Computed values

Q: What does PBEsol give for the band of the antisymmetric N-H stretch of NH2 bonded to Si (one mode per cell) at the reacting site after the step NH3(g) → NH2* + H* (at the two atoms of one dimer (bare Si and bare Si)) on clean Si(001)-2×1 (2.4 nm² cell) (remark: the product may have lower forms)?
A: The mean length of the stretching bonds is 1.020 Å.

Q: What does r²SCAN+rVV10 give for the band of the symmetric C-H stretch of CH3 bonded to N (3 modes per cell) at the reacting site after the step O-H* + Hf(NEtMe)4 → O-Hf(NEtMe)3* + HNEtMe on α-cristobalite SiO2(101) with 4.9 single silanols per nm² (1.6 nm² cell) (remark: the product may have lower forms)?
A: The mean length of the stretching bonds is 1.101 Å and the Cartesian force constant between the bond's two atoms (along the bond) is 27.3 eV/Å².